VBr2I [Ama2], +−+− spin arrangement / vdW-DF2 / largest spin moment on one atom: 1.815 μB / energy relative to the parallel start: 113.8 meV per V atom
intermetallic LuCo [Pm-3m] / PBEsol+SOC / largest spin moment on one atom: 0.481 μB / largest orbital moment on one atom, in size: 0.029 μB
CeHI2 [R3m] / HSE06+D3(BJ) / largest spin moment on one atom: 0.980 μB
CsCrSO6 [P312], on the lattice of CsMoSO6 / DFT (r2SCAN) / largest spin moment on one atom: 1.339 μB
CdCoC4N4Se4 [I-4] / DFT (LDA) / largest spin moment on one atom: 2.417 μB
NiIn2O4 [Imma] / hybrid DFT (HSE06) / largest spin moment on one atom: 1.717 μB
iron palladium selenide FePdSe4 [C2/m], up-up-down spin configuration / rev-vdW-DF2+SOC / largest spin moment on one atom: 1.183 μB / largest orbital moment on one atom, in size: 0.088 μB
Na5CoSeO2 [P4/mmm] / MS-PBEl / largest spin moment on one atom: 1.793 μB